First-principles data

| Compound | System | Theory | Remark | Result |
|---|---|---|---|---|
| formation of CH3CH2CH2* and H* from adsorbed CH3CH2CH3 on (010)-oriented ScSi with Sc/Si surface termination (Miller indices for c < a < b) | - | harmonic transition-state theory on rev-vdW-DF2 | this method missed its lab check on barriers; the program warned about an electronic state | 200 °C forward rate constant, log10(k/s⁻¹) 2.0; 300 °C forward rate constant, log10(k/s⁻¹) 3.9; 400 °C forward rate constant, log10(k/s⁻¹) 5.2; log10(k_rev/s⁻¹) at 300 °C, per site at unit coverages 2.7; log10 of the reaction probability per gas-surface collision at 300 °C -8.2 |
| W self-diffusion along the Σ7 (321)[-111] symmetric tilt grain boundary in bcc W | - | DFT (r2SCAN) | this method missed its lab check | activation energy Q for diffusion parallel to [-111], incl. any defect formation 3.04 eV; activation energy Q for diffusion parallel to [1-45], incl. any defect formation 4.07 eV; change in diffusion activation energy from bulk to boundary (direction of lowest activation energy) -2.44 eV |
| K/1T-SnS2 monolayer with one upper-face S monovacancy (one K atom, no substrate) | where it lands from below | r²SCAN+rVV10 | this method missed its lab check | height relative to the layer mid-plane (negative below) -3.92 Å |
| SrTiO3/LaAlO3 superlattice (perovskite structure, (001) orientation) | 1 and 1 cation planes in turn, stress-free, space group P4bm, pseudocubic axes a ≤ b | DFT-PBEsol | not checked against measurements; omits the quantum motion that keeps real SrTiO3 non-polar | mean polar displacement Δ_Ti along a 0.000 Å; average Ti polar off-centering along b 0.000 Å; average c-axis polar displacement of titanium atoms 0.041 Å; ionic polarization calculated from formal charges 0.7 μC cm⁻² |
| gaseous CuCl2 | name: copper dichloride | r²SCAN-D4//ωB97X-D3(BJ) | - | vertical IP 10.62 eV |
| pair of neutral Xe and Ir atoms in vacuum | lowest electronic state found, classical scattering by the repulsive part of the potential, by centre-of-mass energy | scalar-relativistic r²SCAN | not checked against measurements | transport cross section at 100 eV 5.78 Å²; transport cross section at 300 eV 3.84 Å²; transport cross section at 1000 eV 2.23 Å²; transport cross section at 3000 eV 1.25 Å² |
| clean (-111) surface of monoclinic HfO2 | ordered monolayer of the thiol C12H23F3S (R-SH → RS* + H*, R = 12,12,12-trifluorododecyl, H* on a surface anion), 4.58 molecules per nm², 2 per cell | r²SCAN+rVV10 on rev-vdW-DF2 geometries | not checked against measurements; protons moved, so the layer isn't quite the equation's product | energy change per molecule on reaction of the gas with the uncoated surface (negative if energy is released) -2.11 eV |
| epsilon-cobalt monosilicide | Ag on the Co site | DFT-PBEsol | not checked against measurements | lowest eigenvalue of the elastic dipole tensor (positive for lattice expansion) 11.5 eV; P2, elastic dipole tensor eigenvalue with P1 ≤ P2 ≤ P3 (positive for expansion) 11.5 eV; maximum eigenvalue of the elastic dipole tensor Pij (positive = expansive) 15.4 eV |
| gas-phase negative ion formation via e⁻ + SnHBr2 → SnHBr + Br⁻ | - | PBE0-D3(BJ)//ωB97X-D3(BJ) | not checked against measurements | minimum energy thermochemically required for the reaction at 0 K -1.22 eV |
| atomic Cl adsorbed on bare GaN(10-10) | coverage 1.01 per nm² | r²SCAN+rVV10 | - | q_ads (Bader, net) -0.62 e; adsorption-induced vacuum level shift 0.58 eV; adsorbate spin magnetic moment from Hirshfeld partitioning (absolute value) 0.03 Bohr magnetons |
| MnCl2(10-14) | reaction Mn(py)2* + 2 Cl* → Mn vacancy + MnCl2(py)2(g) (py = pyridine) at a top Mn atom (originally bonded to 5 Cl), 1.58 nm² cell | rev-vdW-DF2//r²SCAN+rVV10 | not checked against measurements; a state may be metastable | desorption energy (E_des) of the etch product 1.77 eV |
| IrH2F2 → IrHF2 + H (gas phase) | - | CCSD(T)//ωB97X-D3(BJ) | not checked against measurements | bond dissociation energy at 0 K 2.55 eV |
| interstitial O in amorphous In-Ga-Zn oxide (In:Ga:Zn = 2:1:3) | at a site where it rests at charge 0 as a peroxide ion, with O bonded to In at 2.16 Å, In at 2.25 Å, In at 2.29 Å, and O bonded to Zn at 2.07 Å, Zn at 2.10 Å | DFT (r2SCAN) | a learned potential made the glass; not checked against measurements, and a related check on crystals missed; a single hole may be bound too weakly; one site in one model; a lower form of another sort isn't counted | (0/-1) acceptor level below the conduction band 0.30 eV; (0/-1) acceptor level above the valence band 0.83 eV |
| [Zn(NCS)(H2O)5]⁺(aq) | octahedral, singlet, ligand bound by 1 N; ligand, in any protonation state: thiocyanate | ωB97M-V/SMD//B3LYP-D4 with no outer waters | - | E(HOMO) -8.733 eV; energy of the lowest unoccupied molecular orbital (which may be diffuse) 0.403 eV; ΔE_solv (continuum model) -400.1 kJ/mol; molecular dipole moment referenced to the center of mass 20.56 D |
| the third transition state in the aqueous cleavage of the Si-N bond of Si(OH)2-NH in the ring Si(OH)2NH(SiH2NH)3 (a cluster model of silicon nitride) by OH⁻ | 3 further explicit waters, etchant at 1 mol/L, associative path; at this point: Si-N breaks and 2 H transfers | B3LYP-D4/C-PCM | - | length of the Si–N bond to the leaving group 2.148 Å; magnitude of the unstable-mode frequency 852 cm^-1 |
| aqueous [Cd(OH)2(H2O)3] complex | distorted square pyramidal, singlet | ωB97M-V/SMD//B3LYP-D4 with no outer waters | - | E(HOMO) -9.988 eV; energy of the lowest unoccupied molecular orbital (which may be diffuse) 0.489 eV; ΔE_solv (continuum model) -181.5 kJ/mol; electric dipole moment 7.21 D |
| α-cristobalite SiO2(101) slab with single (Q3) silanols at a coverage of 4.9 nm⁻² | N atom (in C6H18N3Sn; bonded to 2 C and Sn) of the adsorbed product of the step O-H* + Sn(NMe2)4 → O-Sn(NMe2)3* + HNMe2, coverage 0.61 per nm² | PBEsol ΔSCF on r²SCAN+rVV10 geometries | not checked against measurements; the product may have lower forms | N 1s CLS w.r.t. N coordinated to 2 C and 1 Sn in a free Sn(NMe2)4 molecule 0.78 eV |
| one N atom replacing one Al atom 4.7 Å under the Al-terminated (001) face of theta-phase CuAl2 | N relaxes off the site | BEEF-vdW on rescaled rev-vdW-DF2 geometries | the same calculation in rev-vdW-DF2 missed its lab check on pure metals; metastable, as a structure with a displaced host atom lies lower | ΔE for host + NH3(g) → host with N in place of one Al + 3/2 H2(g) + Al(s) 1.07 eV |
| one H2 molecule on free-standing pristine monolayer InSe | - | transition-state theory on RPBE-D3(0) on r²SCAN+rVV10 geometries | not checked against measurements; rough, by a factor of ten or more; no tunnelling | per-pore rate of crossing the membrane barrier as log₁₀(r/s⁻¹), from the free gas at 25 °C and 1 bar -24.7; per-pore rate of crossing the membrane barrier as log₁₀(r/s⁻¹), from the free gas at 400 °C and 1 bar -7.0 |
| Cu adatom on a pseudomorphic monolayer of Pd on Cu(111) | - | r²SCAN+rVV10 | this method missed its lab check on metal adatoms; the added element's arrangement is assumed; one such structure, met by chance | free-atom-referenced adsorption energy once the atom has entered or restructured the surface -3.482 eV |
| Ag/1T-HfSe2 monolayer with one upper-face Se monovacancy (one Ag atom, no substrate) | where it lands from above | r²SCAN+rVV10 | the spin state depends on the k-mesh | Hirshfeld spin population of Ag, N↑ − N↓ 0.01 Bohr magnetons; total magnetic moment 1 Bohr magnetons |
| gaseous GaBr2I | name: dibromoiodogallium | r²SCAN-D4//ωB97X-D3(BJ) | not checked against measurements; probably a little low, as the bonds to iodine come out too short | vertical electron affinity (VEA) 0.90 eV; vertical electron detachment energy of the anion 3.15 eV |
| thermal ALD of Ru on Ru(0001) from Ru(EtCp)2, then O3, then H2 | doses: 10 Pa for 2 s then 100 Pa for 10 s then 100 Pa for 10 s, with 5 s purges | a mean-field microkinetic model on RPBE//rev-vdW-DF2 (worse than guessing on published processes) | this model missed its lab check; the model has no sink for the precursor's carbon, so any that stays limits growth; no growth of Ru, with solid RuO2 favoured; that may be false, as this functional puts deposition too far uphill | net Ru deposition per ALD cycle at 100 °C 0.00 atoms/nm² |
| InGaZnO4 (amorphous, low density, 4.75 g/cm³) | Zn atom (bonded to 3 O; to 4 O without the defect; 3.85 Å from the defect) at an O vacancy (charge 0; the missing O was bonded to 1 In and 3 Zn; nearest metals Zn at 1.6 Å, In at 1.6 Å, Zn at 2.3 Å, Zn at 3.0 Å and Zn at 3.1 Å) | DFT (r2SCAN) | such values missed their lab check; a learned potential made the glass; includes a lasting rearrangement of the glass | ⁶⁷Zn C_Q 61.5 MHz; electric field gradient asymmetry parameter 0.15 |